Simulation summary

BaMgSb2 (space group P4/nmm) | r²SCAN+rVV10 | 5p orbital population per Ba atom (occupied states): 6.0 | occupied Ba 5p band centre relative to EF: -13.60 eV | 5s orbital population per Sb atom (occupied states): 1.8 | occupied Sb 5s band centre relative to EF: -8.93 eV | 5p orbital population per Sb atom (occupied states): 4.3 | occupied Sb 5p band centre relative to EF: -2.13 eV